We ran a learned potential, on a structure that the potential relaxed and DFT didn't on Sc3OS3 (space group I4132) and found that its volume of the MLFF-optimized structure without DFT optimization is 17.07 Å³/atom, its MLIP formation energy (MLIP-relaxed structure, no DFT relaxation) is -2.345 eV/atom and its MLIP energy above competing phases (MLIP-relaxed structure, no DFT relaxation) is 282 meV/atom.

We ran a learned potential, on a structure that the potential relaxed and DFT didn't on MoCrBeB2 (space group Cmcm) and found that its volume of the MLFF-optimized structure without DFT optimization is 9.20 Å³/atom, its MLIP formation energy (MLIP-relaxed structure, no DFT relaxation) is -0.308 eV/atom and its MLIP energy above competing phases (MLIP-relaxed structure, no DFT relaxation) is 99 meV/atom.

We ran a learned potential, on a structure that the potential relaxed and DFT didn't on NbIn4 (space group Im-3m) and found that its volume of the MLFF-optimized structure without DFT optimization is 27.01 Å³/atom, its MLIP formation energy (MLIP-relaxed structure, no DFT relaxation) is 0.062 eV/atom and its MLIP energy above competing phases (MLIP-relaxed structure, no DFT relaxation) is 150 meV/atom.

When NaHg2GaTe4 (space group I-42m) is calculated with a learned potential, on a structure that the potential relaxed and DFT didn't, the volume of the MLFF-optimized structure without DFT optimization is 33.39 Å³/atom, the MLIP formation energy (MLIP-relaxed structure, no DFT relaxation) is -0.427 eV/atom and the MLIP energy above competing phases (MLIP-relaxed structure, no DFT relaxation) is 36 meV/atom.

We ran a learned potential, on a structure that the potential relaxed and DFT didn't on TaNCl (space group R-3m) and found that its volume of the MLFF-optimized structure without DFT optimization is 15.87 Å³/atom, its MLIP formation energy (MLIP-relaxed structure, no DFT relaxation) is -1.189 eV/atom and its MLIP energy above competing phases (MLIP-relaxed structure, no DFT relaxation) is 138 meV/atom.

When LiV2N3 (space group P63/mmc) is calculated with a learned potential, on a structure that the potential relaxed and DFT didn't, the volume of the MLFF-optimized structure without DFT optimization is 8.57 Å³/atom, the MLIP formation energy (MLIP-relaxed structure, no DFT relaxation) is -0.816 eV/atom and the MLIP energy above competing phases (MLIP-relaxed structure, no DFT relaxation) is 174 meV/atom.

We ran a learned potential, on a structure that the potential relaxed and DFT didn't on Li3Pd2 (space group R-3m) and found that its volume of the MLFF-optimized structure without DFT optimization is 14.41 Å³/atom, its MLIP formation energy (MLIP-relaxed structure, no DFT relaxation) is -0.307 eV/atom and its MLIP energy above competing phases (MLIP-relaxed structure, no DFT relaxation) is 63 meV/atom.

When Ca2Si15As2 (space group P3m1) is calculated with a learned potential, on a structure that the potential relaxed and DFT didn't, the volume of the MLFF-optimized structure without DFT optimization is 20.94 Å³/atom, the MLIP formation energy (MLIP-relaxed structure, no DFT relaxation) is -0.160 eV/atom and the MLIP energy above competing phases (MLIP-relaxed structure, no DFT relaxation) is 110 meV/atom.